First-principles data

Q: What does TASK give for the O interstitial near the amorphous HfO2/monolayer MoS2 interface (5.5 Å into the amorphous HfO2 from interface 1, bonded to 1 Hf + 1 O at charge +1, bonded to 3 Hf at charge -2) (remark: one site in one model; the glass itself may hold the carrier; includes a wider rearrangement of the stack; the defect moves or rebonds away from this site; its depth differs with its charge; the same calculation in HSE06 missed its lab check)?
A: The transition level above valence band of monolayer MoS2 (0/-2) is 0.69 eV.

Q: What does HSE06+D3(BJ) give for the O interstitial near the amorphous SiO2/monolayer MoS2 interface (0.1 Å into the monolayer MoS2 from interface 1, bonded to 1 S at charge 0, bonded to 1 S at charge -2) (remark: one site in one model; one charge is only metastable; includes a wider rearrangement of the stack; not converged with the cell's size; a charge may be bound only by the small cell; this method missed its lab check)?
A: The transition level above valence band of monolayer MoS2 (-1/-2) is 2.39 eV, the transition level below conduction band of monolayer MoS2 (-1/-2) is -0.27 eV, the transition level above valence band of amorphous SiO2 (-1/-2) is 5.09 eV and the transition level below conduction band of amorphous SiO2 (-1/-2) is 2.39 eV.

Task: estimate the r2SCAN+rVV10 result for the H interstitial near the amorphous Al2O3/monolayer MoS2 interface (2.4 Å into the amorphous Al2O3 from interface 1, bonded to 1 O at charge +1, bonded to 1 H at charge -1) (remark: one site in one model; one charge is only metastable; its depth differs with its charge; the same calculation in HSE06 missed its lab check).
Answer: transition level above valence band of monolayer MoS2 (+1/0) 3.88 eV